r2SCAN + Kubo-Greenwood on PBEsol geometries gives randomly distributed Mg_Mo substitutional defects in molybdenum [Im$\bar{3}$m] (6.0 per 100 lattice sites, atoms at rest, averaged over directions) a residual resistivity ρ$_{0}$ of 33.5 uOhm cm and a residual resistivity per unit defect concentration of 5.6 μΩ cm per % of sites.
LDA + Kubo-Greenwood on PBEsol geometries predicts that randomly distributed W_Ti substitutional defects in titanium disilicide [Fddd] (6.2 per 100 lattice sites, or 19% of the Ti sites, atoms at rest, averaged over directions) (remark: the extrapolation to zero broadening is over 20% unsure) has a residual resistivity ρ$_{0}$ of 35.5 uOhm cm and a residual resistivity per unit defect concentration of 5.7 μΩ cm per % of sites.
LDA + Kubo-Greenwood on PBEsol geometries gives randomly distributed In_Ru substitutional defects in ruthenium aluminide [Pm$\bar{3}$m] (2.8 per 100 lattice sites, or 6% of the Ru sites, atoms at rest, averaged over directions) a residual resistivity ρ$_{0}$ of 20.8 uOhm cm and a residual resistivity per unit defect concentration of 7.3 μΩ cm per % of sites.
PBEsol + Kubo-Greenwood predicts that randomly distributed Ge_W substitutional defects in tungsten [Im$\bar{3}$m] (12.0 per 100 lattice sites, atoms at rest, averaged over directions) (remark: spin-orbit coupling, which is left out, would probably raise it) has a residual resistivity ρ$_{0}$ of 120 uOhm cm and a residual resistivity per unit defect concentration of 10 μΩ cm per % of sites.
PBEsol + Kubo-Greenwood predicts that a-Ru$_{65}$Ti$_{35}$ (melt-quenched, atoms at rest) (remark: the same calculation in r2SCAN missed its lab check on glasses; one sample is partly crystalline; a learned potential made the glass) has a residual resistivity of 128 uOhm cm.
PBEsol + Kubo-Greenwood gives amorphous W54B36N10 (melt-quenched, atoms at rest) (remark: the same calculation in r2SCAN missed its lab check on glasses; some light atoms bonded to each other; a learned potential made the glass) a residual resistivity of 173 uOhm cm.
LDA + Kubo-Greenwood on PBEsol geometries gives randomly placed Mo atoms on Sc sites in Al3Sc [Pm-3m] (2.9 per 100 lattice sites, or 12% of the Sc sites, atoms at rest, averaged over directions) a residual resistivity ρ$_{0}$ of 37.9 uOhm cm and a residual resistivity per unit defect concentration of 13 μΩ cm per % of sites.
r2SCAN + Kubo-Greenwood on PBEsol geometries gives randomly distributed Br_Al substitutional defects in aluminum [Fm$\bar{3}$m] (2.9 per 100 lattice sites, atoms at rest, averaged over directions) (remark: many defects may have changed form on relaxing) a residual resistivity ρ$_{0}$ of 12.1 uOhm cm and a residual resistivity per unit defect concentration of 4.2 μΩ cm per % of sites.
PBEsol + Kubo-Greenwood predicts that randomly placed Ti atoms on Cu sites in Cu [Fm-3m] (12.0 per 100 lattice sites, atoms at rest, averaged over directions) has a residual resistivity ρ$_{0}$ of 114 uOhm cm and a residual resistivity per unit defect concentration of 9.5 μΩ cm per % of sites.
LDA + Kubo-Greenwood on PBEsol geometries predicts that a-Ru$_{24}$Ta$_{36}$C$_{40}$ (melt-quenched, atoms at rest) (remark: the same calculation in r2SCAN missed its lab check on glasses; some light atoms bonded to each other; one sample is partly crystalline; a learned potential made the glass) has a residual resistivity of 200 uOhm cm.
LDA + Kubo-Greenwood on PBEsol geometries predicts that randomly distributed Ti_Ni substitutional defects in nickel monosilicide [Pnma] (6.2 per 100 lattice sites, or 12% of the Ni sites, atoms at rest, averaged over directions) (remark: a cell changed shape, which a film might not allow) has a residual resistivity ρ$_{0}$ of 169 uOhm cm and a residual resistivity per unit defect concentration of 27 μΩ cm per % of sites.